Calculated properties

According to r2SCAN, tetragonal Al8Rh2Eu2Si3Ge [I4mm, no. 107] (remark: doubtful: it includes the strain energy of another functional's geometry) has a formation energy per atom of -0.65 eV/atom.
At the HISS level, a neutral Te-on-S antisite in a sheet of GaInSTe (36-atom host supercell) shows a theoretical largest gap near EF of 2.746 eV and a theoretical energy separation between the highest filled and lowest empty states of 2.746 eV.